{"formula": "Heusler VNi2Al", "case": "(110) facet, 10.1-Å-thick slab", "xc": "PBEsol", "density of states N(E) averaged over approximately E_F ± 0.2 eV [states/eV per atom]": 0.976}
{"formula": "WSnS4", "sg": "Cm", "case": "sheet, 2 layers", "xc": "rVV10", "density of states N(E) averaged over approximately E_F ± 0.2 eV [states/eV per atom]": 0.344}
{"formula": "α-diniobium carbide", "sg": "#62", "case": "(010) facet, 4.6-Å-thick slab", "xc": "r2SCAN", "density of states N(E) averaged over approximately E_F ± 0.2 eV [states/eV per atom]": 0.505}
{"formula": "Ti6PtTe2 (titanium platinum telluride)", "sg": "#189", "case": "(10-10) facet, 18.7-Å-thick slab", "xc": "PBEsol", "density of states N(E) averaged over approximately E_F ± 0.2 eV [states/eV per atom]": 1.135}